r2SCAN+rVV10 gives antipolar Pbca-ZrO₂ with 6.25% of the host cations replaced by tin (clamped to the polar phase's (001) plane at +2% biaxial strain, in its own lowest orientation, one quasi-random Zr30Sn2O64 cell) an effective coordination number (ECN) of Sn of 6.8, a mean Sn bond length of 2.149 angstrom, an effective coordination number (ECN) of Zr of 6.8, a mean Zr bond length of 2.164 angstrom, an effective coordination number (ECN) of O of 3.4 and a mean O bond length of 2.160 angstrom.